Calculated properties

compound  symmetry  functional  result  experiment
Cu1 H1 Li1 Pd2  #123  r2SCAN  density 8.50 g/cm³; cohesive energy 3.48 eV/atom; states at Fermi level 0.239 per eV per atom  -
Ba1 Ge2 Ni2  #62  r2SCAN  density 6.46 g/cm³; energy above competing phases -34 meV/atom; cohesive energy 4.33 eV/atom; states at Fermi level 0.36 per eV per atom  -
Al1 Zn5  #65  r2SCAN  density 6.64 g/cm³; energy above competing phases 37 meV/atom; cohesive energy 1.78 eV/atom; states at Fermi level 0.30 per eV per atom  -
Al2 La3 Y3  #187  r2SCAN  density 5.24 g/cm³; energy above competing phases 54 meV/atom; cohesive energy 4.12 eV/atom; states at Fermi level 1.04 per eV per atom  -
B6 Lu1 Ni3 Sc1  #38  r2SCAN  density 7.09 g/cm³; energy above competing phases 6 meV/atom; cohesive energy 6.03 eV/atom; states at Fermi level 0.40 per eV per atom  -
Bi2InPSe3  P3m1  rev-vdW-DF2  density 6.66 g/cm³; energy above competing phases 35 meV/atom  -
Na6HSe2F  Fm-3m  r²SCAN+rVV10  density 2.95 g/cm³; energy above competing phases 12 meV/atom; cohesive energy 2.94 eV/atom  -
Cu1 Lu1 Sb2  #129  r2SCAN  density 9.10 g/cm³; energy above competing phases 37 meV/atom; cohesive energy 3.90 eV/atom; states at Fermi level 0.28 per eV per atom  -
Hg1 In1 Nb6  #139  r2SCAN  density 9.70 g/cm³; energy above competing phases 28 meV/atom; states at Fermi level 0.61 per eV per atom  -
Ga1 N4 Sb1 Zn2  #82  r2SCAN  density 6.31 g/cm³; energy above competing phases 31 meV/atom; cohesive energy 3.60 eV/atom  -
Bi1 Tl2  #189  r2SCAN  density 10.27 g/cm³; energy above competing phases 28 meV/atom; cohesive energy 2.14 eV/atom; states at Fermi level 0.37 per eV per atom  -
Nb2 O3 Ta1  #189  r2SCAN  density 9.76 g/cm³; energy above competing phases 446 meV/atom; cohesive energy 6.65 eV/atom; states at Fermi level 0.74 per eV per atom  -
Hf1 Si1 V1  #139  r2SCAN  density 8.99 g/cm³; energy above competing phases 20 meV/atom; cohesive energy 6.00 eV/atom; states at Fermi level 0.46 per eV per atom  -
Ga1 N3 Sr3  #176  r2SCAN  density 4.64 g/cm³; energy above competing phases -30 meV/atom; cohesive energy 4.03 eV/atom  density = 4.616 g/cm³ (hexagonal, 235 K, calculated from X-ray cell)
Cu2 H2 Pd1  #119  r2SCAN  density 8.50 g/cm³; energy above competing phases 133 meV/atom; cohesive energy 3.25 eV/atom; states at Fermi level 0.23 per eV per atom  -
Ge2 O6 Sn1  #162  r2SCAN  density 6.57 g/cm³; energy above competing phases 21 meV/atom; cohesive energy 4.93 eV/atom  -
LaOI  P4/nmm  r2SCAN  density 5.65 g/cm³; energy above competing phases -179 meV/atom; cohesive energy 5.75 eV/atom  -
SrCu2Te2  Pnma  r2SCAN  density 6.34 g/cm³; cohesive energy 3.62 eV/atom  -
Rb2U2O7  C2/m  r2SCAN  density 6.13 g/cm³; energy above competing phases 43 meV/atom; cohesive energy 5.96 eV/atom  -
Cs1 Cu1 S1  #63  r²SCAN+rVV10  density 4.14 g/cm³; energy above competing phases 46 meV/atom; cohesive energy 3.51 eV/atom  -
In3 Si1 Te2  #164  r2SCAN  density 6.42 g/cm³; energy above competing phases 187 meV/atom; cohesive energy 2.87 eV/atom; states at Fermi level 0.31 per eV per atom  -
F1 Ga1 O1  #31  rev-vdW-DF2  density 5.37 g/cm³; energy above competing phases 31 meV/atom  -
K1 N2 Na2 Ni2  #65  r²SCAN+rVV10  density 3.17 g/cm³; cohesive energy 3.39 eV/atom  -
copper aluminium disulphide  #164  r²SCAN+rVV10  density 3.42 g/cm³; energy above competing phases 154 meV/atom; cohesive energy 4.32 eV/atom  CuAlS2 (chalcopyrite, I-42d): density = 3.47 g/cm³
antimony sulphoiodide  #12  r²SCAN+rVV10  density 5.11 g/cm³; energy above competing phases 12 meV/atom; cohesive energy 2.81 eV/atom  SbSI (phase not stated): density = 5.2 g/cm³ (X-ray)
Bi1 Li2 Sb1  #225  r2SCAN  density 6.43 g/cm³; energy above competing phases 125 meV/atom; cohesive energy 2.37 eV/atom; states at Fermi level 0.32 per eV per atom  -
Cu2 O2 Sr1  #69  r2SCAN  density 6.09 g/cm³; energy above competing phases 184 meV/atom; cohesive energy 4.42 eV/atom  Cu2 O2 Sr1 (I41/amd): density = 5.51 g/cm³ (single crystal, direct density measurement)
zirconium(I) chloride  #166  r2SCAN  density 4.46 g/cm³; energy above competing phases -63 meV/atom; cohesive energy 5.03 eV/atom; states at Fermi level 0.21 per eV per atom  -
ThAl2Ge2  P-3m1  r2SCAN  density 6.58 g/cm³; energy above competing phases 13 meV/atom; cohesive energy 4.57 eV/atom; states at Fermi level 0.44 per eV per atom  -
indium(I) tetrafluoroborate  #129  r²SCAN+rVV10  density 3.82 g/cm³; energy above competing phases 22 meV/atom; cohesive energy 4.80 eV/atom  -
Au2HfIn  Fm-3m  r2SCAN  density 14.93 g/cm³; energy above competing phases 66 meV/atom; cohesive energy 4.34 eV/atom; states at Fermi level 0.27 per eV per atom  -
calcium chloride iodide  #198  r2SCAN  density 3.51 g/cm³; cohesive energy 3.82 eV/atom  -